Calculated properties

With r2SCAN+D3(BJ), we obtain for a two-dimensional structure of rhombohedral FGaS [R3m, No. 160] (2L) (remark: doubtful: two programs disagree under rVV10) a cleavage energy E<sub>cl</sub> of 0.77 J m-2.
With rVV10, we obtain for a two-dimensional structure of monoclinic ordered TiS<sub>0.5</sub>Te<sub>1.5</sub> [Pm, No. 6] (1 monolayer) a cleavage energy E<sub>cl</sub> of 0.41 J m-2.
Calculations on a two-dimensional structure of monoclinic Hf<sub>3</sub>S<sub>8</sub>Te<sub>2</sub>Zr<sub>2</sub> [Cm, No. 8] (1 monolayer) with HSE06+D3 yield a cleavage energy E<sub>cl</sub> of 0.22 J m-2.
With r2SCAN+D3(BJ), we obtain for a two-dimensional structure of monoclinic Ga<sub>2</sub>In<sub>2</sub>SSe<sub>3</sub> [Pm, No. 6] (1 monolayer) a cleavage energy E<sub>cl</sub> of 0.25 J m-2.
Calculations on a two-dimensional structure of orthorhombic aluminum oxychloride [Pca2<sub>1</sub>, No. 29] (1 monolayer) with r2SCAN+rVV10 yield a cleavage energy E<sub>cl</sub> of 0.18 J m-2.
With DFT-LDA, we obtain for a two-dimensional structure of triclinic AgF<sub>12</sub>Ta<sub>2</sub> [P-1, No. 2] (2L) a cleavage energy E<sub>cl</sub> of 0.35 J m-2.
With rev-vdW-DF2, we obtain for a two-dimensional structure of 2H-tantalum disulfide (3L) a cleavage energy E<sub>cl</sub> of 0.38 J m-2.
With r2SCAN+D3(BJ), we obtain for a two-dimensional structure of monoclinic HfS<sub>4</sub>Se<sub>2</sub>Sn<sub>2</sub> [C2/m, No. 12] (1 monolayer) a cleavage energy E<sub>cl</sub> of 0.30 J m-2.